Formula; Symmetry; Theory; Result
Pr2Zn6Ge3; P-62m; r2SCAN meta-GGA; formation enthalpy -0.5 eV/atom
CrZn7; Fm-3m; r2SCAN meta-GGA; cell volume per atom 14 Å^3/atom